crystal; symmetry; theory; result
orthorhombic Nb₅Cr; Cmmm, No. 65; DFT (r2SCAN); "shear modulus 50.4 GPa; Young's modulus 136 GPa; Poisson ratio 0.35; density 8.29 g/cm³; hydrostatic bulk modulus 151 GPa; universal anisotropy index 0.36"
tetragonal K₂Sc₂Bi₂O; I4/mmm, No. 139; hybrid DFT (HSE06); calculated band gap 0.22 eV